Simulation summary

formula; system; theory; remark; minimum nonbonded Cl(ads)···Ga(surf) distance [Å]; largest adsorption-induced change in Si-Cl bond length [Å]
SiMe3Cl adsorbed on hydroxylated β-Ga2O3(010), with 5.8 terminal OH and 5.8 bridging OH per nm²; coverage 0.73 per nm², intact; r2SCAN+rVV10; at best metastable, as a reacted form is lower in r2SCAN+rVV10; 3.09; 0.038